DFT results

| Formula | Symmetry | System | Functional | Remark | ⁹¹Zr nuclear quadrupole coupling constant (NQCC) [MHz] |
|---|---|---|---|---|---|
| monoclinic zirconia | P21/c, No. 14 | O vacancy complexed with an O vacancy, charge +1, spin 1/2, on the O site with 4 Zr at a mean 2.21 Å and the O site with 3 Zr at a mean 2.09 Å, about C1 symmetry, nucleus: Zr with 7 O at 2.05 to 2.28 Å, 6.3 Å from the atom with the most spin | DD-PBE0 on HSE06 geometries | not checked against measurements; the sign means little, as η is near 1 | 27.0 |